Formula	Space group	Case	Functional	Remark	Result
Zr₂AgC	P6₃/mmc, #194	-1% (0001) biaxial strain	PBEsol	-	strain perpendicular to the (0001) plane 0.731 %
Li6SbBi	R-3m	+1% biaxial strain in the (0001) plane, other dimensions held	PBE	-	conduction-band effective mass 0.33 m_0
PbSnO₃	P4mm, #99	-	GLLB-SC	-	directional harmonic mean hole mass ⟨1/m_h*⟩⁻¹ 1.120 m_0
BVO₄	I-4, #82	-	PBE	doubtful	directional harmonic mean hole mass ⟨1/m_h*⟩⁻¹ 2.202 m_0